1. BaPbSnTeSe2 [P3m1]: r2SCAN+rVV10 magnetic moment per atom 0.00 μB/atom
2. Mg3Ni(O2)4 [R-3, No. 148], ion: O, by: vacancy, charge: -2, directions: 1: a learned potential (on structures that it relaxed and DFT didn't) (remark: here with no correction for the supercell's size) migration barrier for O²⁻ by vacancies along the easiest path, by a learned potential 1.88 eV
3. Pd8Zr33N30 [I4/mmm, No. 139]: r2SCAN meta-GGA mean atomic volume 12.8 Å^3/atom
4. Zn6PdO8 [Fm-3m]: HSE06 hybrid DFT magnetic moment per atom 0.00 μB/atom
5. ordered Ga1.125Al0.875O3 [R3, No. 146]: r2SCAN meta-GGA magnetic moment per atom 0.00 μB/atom
6. LaYI4Br2 [C2, No. 5]: HSE06 hybrid DFT magnetic moment per atom 0.00 μB/atom
7. SmCo2P2 [P4/nmm]: r2SCAN meta-GGA mean atomic volume 14.2 Å^3/atom
8. Ti4C3N [I4/mmm, No. 139]: r2SCAN meta-GGA density 5.04 g/cm^3, decomposition energy (negative if stable) -2 meV atom⁻¹, cohesive energy of the solid 7.05 eV per atom, N(EF) 0.22 per eV per atom